DFT results

one adsorbed Cu atom at a B-type step (triangular microfacet) of Cu(111) with an alternating Cu–Ag step edge; transition-state theory on r²SCAN+rVV10 (remark: this method missed its lab check on barriers; the adatom is metastable, as it's lower once it enters or rearranges the surface; the added element's arrangement is assumed; the prefactor is assumed, and may be tenfold off; only a scale, as the barrier is under 3 kT); rate per path of descending the step by exchange (250 °C) 1.9e+11 s⁻¹; rate per path of descending the step by exchange (400 °C) 3.2e+11 s⁻¹